DFT results

BaCu9Ge4 (space group I4/mcm), (101) slab, outermost layer Ba, subsurface Cu2Ge and, on the other side, outermost layer Cu2Ge, subsurface Cu2Ge and Cu by r2SCAN -> surface energy averaged over both terminations 1.23 J m-2, mean surface stress (fxx + fyy)/2 (tension positive) 1.0 N/m
CuHfNiSi2 (space group I-4m2), (101) slab, outermost layer Hf, subsurface Ni and, on the other side, outermost layer Cu, subsurface Si by r2SCAN -> surface energy averaged over both terminations 2.17 J m-2, mean surface stress (fxx + fyy)/2 (tension positive) 1.2 N/m
Ag6CrO8Si (space group I41/amd), (101) slab, outermost layer O (out of AgSiO2), subsurface Ag and, on the other side, outermost layer O, subsurface 2 Ag, 2 O, AgSiO (out of AgSiO2) and 2 Ag by r2SCAN -> surface energy averaged over both terminations 0.53 J m-2, mean surface stress (fxx + fyy)/2 (tension positive) 0.6 N/m
AlFe3Si2 (space group P4/mmm), (100) slab, outermost layer 3 Fe, subsurface AlSi2 and, on the other side, outermost layer AlSi2, subsurface 3 Fe by r2SCAN -> surface energy averaged over both terminations 3.47 J m-2, mean surface stress (fxx + fyy)/2 (tension positive) 2.4 N/m
NbP (space group I41md), (101) slab, outermost layer P, subsurface Nb by r2SCAN -> surface energy averaged over both terminations 2.57 J m-2, mean surface stress (fxx + fyy)/2 (tension positive) 1.5 N/m
Al5Ca2Cu5 (space group Pmmm), (010) slab, outermost layer CaCu2Al, subsurface 2 Al and, on the other side, outermost layer 2 Al, subsurface CaCu3 by r2SCAN -> surface energy averaged over both terminations 1.37 J m-2, mean surface stress (fxx + fyy)/2 (tension positive) 0.5 N/m
Be13Sr (space group Fm-3c), (100) slab, outermost layer Sr, subsurface 2 Be and, on the other side, outermost layer 2 Be, subsurface 2 Be and 5 Be by r2SCAN -> surface energy averaged over both terminations 1.79 J m-2, mean surface stress (fxx + fyy)/2 (tension positive) 1.7 N/m
Cr3Rh (space group Pm-3n), (110) surface, ending in Rh over Cr and, on the other side, ending in Cr over Cr and Cr by r2SCAN -> surface energy averaged over both terminations 2.25 J m-2, mean surface stress (fxx + fyy)/2 (tension positive) 0.7 N/m
LaNi2Al5 (space group Immm), (011) surface, ending in La over Al and, on the other side, ending in Al over Ni by r2SCAN -> surface energy averaged over both terminations 1.73 J m-2, mean surface stress (fxx + fyy)/2 (tension positive) 1.2 N/m
Ge2HfSc (space group Amm2), (001) slab, outermost layer Ge, subsurface Hf and, on the other side, outermost layer Ge, subsurface Sc by r2SCAN -> surface energy averaged over both terminations 1.19 J m-2, mean surface stress (fxx + fyy)/2 (tension positive) 2.2 N/m
cubic Laves phase Fe2Hf, (111) slab, outermost layer Hf, subsurface Fe and, on the other side, outermost layer 3 Fe, subsurface Hf by r2SCAN -> surface energy averaged over both terminations 2.63 J m-2, mean surface stress (fxx + fyy)/2 (tension positive) 1.1 N/m
Au3SnSb2 (space group I4/mmm), (101) surface, ending in Sb over Au and, on the other side, ending in Au over Sn by r2SCAN -> surface energy averaged over both terminations 0.69 J m-2, mean surface stress (fxx + fyy)/2 (tension positive) -0.1 N/m
Ru2Th (space group Fd-3m), (111) slab, outermost layer a half-occupied layer of Th, subsurface Ru and, on the other side, outermost layer a half-occupied layer of Th, subsurface 3 Ru by r2SCAN -> surface energy averaged over both terminations 1.83 J m-2, mean surface stress (fxx + fyy)/2 (tension positive) 2.7 N/m
HfZrZn6 (space group P-6m2), (10-11) surface, ending in 2 Zn over ZrZn and, on the other side, ending in 2 Zn over HfZn by r2SCAN -> surface energy averaged over both terminations 1.65 J m-2, mean surface stress (fxx + fyy)/2 (tension positive) 1.9 N/m
14H-CSi, (10-11) slab, outermost layer Si, subsurface C (out of CSi), CSi (out of Si3C3), Si (out of CSi), C, Si, C, a half-occupied layer of Si2C2 and Si3C3 and, on the other side, outermost layer a half-occupied layer of Si2C2, subsurface C (out of CSi), Si, Si2C2 (out of Si3C3), C, CSi, Si (out of CSi) and Si3C3 by r2SCAN -> surface energy averaged over both terminations 3.83 J m-2, mean surface stress (fxx + fyy)/2 (tension positive) -1.0 N/m [observed: CSi (hexagonal, P63mc): mean surface energy = 3 J/m²]
monoclinic Ga2S3 (space group Cc), (110) surface, ending in S over S and Ga and, on the other side, ending in S over Ga and S by r2SCAN -> surface energy averaged over both terminations 0.55 J m-2, mean surface stress (fxx + fyy)/2 (tension positive) 0.1 N/m
ZnSnAsP (space group I212121), (101) surface, ending in P over Zn and, on the other side, ending in Zn over As by r2SCAN -> surface energy averaged over both terminations 0.89 J m-2, mean surface stress (fxx + fyy)/2 (tension positive) 0.8 N/m
Ag6O8SSi (space group I41/amd), (001) slab, outermost layer 4 Ag, subsurface 4 O and, on the other side, outermost layer 4 O, subsurface Ag by r2SCAN -> surface energy averaged over both terminations 0.90 J m-2, mean surface stress (fxx + fyy)/2 (tension positive) 0.2 N/m
PdTi2V (space group P4/mmm), (001) slab, outermost layer Ti, subsurface V and, on the other side, outermost layer Pd, subsurface Ti by r2SCAN -> surface energy averaged over both terminations 1.85 J m-2, mean surface stress (fxx + fyy)/2 (tension positive) 1.6 N/m
Si11Yb8 (space group Imm2), (001) slab, outermost layer 2 Yb, subsurface 2 Si and, on the other side, outermost layer Yb, subsurface Yb and 2 Si by r2SCAN -> surface energy averaged over both terminations 0.77 J m-2, mean surface stress (fxx + fyy)/2 (tension positive) 0.8 N/m
La3OZn (space group Imma), (101) slab, outermost layer La, subsurface La2O2 and, on the other side, outermost layer La2Zn2, subsurface La by r2SCAN+rVV10 -> surface energy averaged over both terminations 1.04 J m-2, mean surface stress (fxx + fyy)/2 (tension positive) 1.1 N/m
BNi4Pr (space group P6/mmm), (0001) slab, outermost layer PrNi2, subsurface 3 Ni and, on the other side, outermost layer 3 Ni, subsurface PrB2 by r2SCAN -> surface energy averaged over both terminations 1.80 J m-2, mean surface stress (fxx + fyy)/2 (tension positive) 1.3 N/m
Sb3Y4 (space group I-43d), (100) slab, outermost layer Sb, subsurface 2 Y and, on the other side, outermost layer 2 Y, subsurface 2 Sb by r2SCAN+rVV10 -> surface energy averaged over both terminations 1.08 J m-2, mean surface stress (fxx + fyy)/2 (tension positive) 0.6 N/m
CuGaMg4 (space group I422), (101) slab, outermost layer Mg, subsurface Ga and, on the other side, outermost layer Mg, subsurface Cu by r2SCAN -> surface energy averaged over both terminations 0.89 J m-2, mean surface stress (fxx + fyy)/2 (tension positive) 1.1 N/m